Simulation summary

crystal, symmetry, theory, result, observed
ZrF₄, #84, r2SCAN shifted to the HSE06 gap, refractive index at 589 nm (across c) 1.62; refractive index at 589 nm (along c) 1.61, ZrF4 (phase not stated): refractive index 1.59 (monoclinic)
příbramite (CuSbSe₂), -, r2SCAN+rVV10 shifted to the HSE06 gap, refractive index at 589 nm (along a) 4.76; refractive index at 589 nm (along b) 5.61; refractive index at 589 nm (along c) 5.28, -